MgCdSn₂P₄ (I4̄); r2SCAN+SOC; formation energy: -0.3 eV/atom
ScGaAl₂N₄ (P4̄2m); DFT-PBEsol; formation energy: -1.3 eV/atom
Cu₃Au₃As₂ (Fmmm); optB88-vdW; formation energy: 0.6 eV/atom
In₅AlN₆ (P4̄m2); revTPSS (remark: doubtful: it includes the strain energy of another functional's geometry); formation energy: -0.1 eV/atom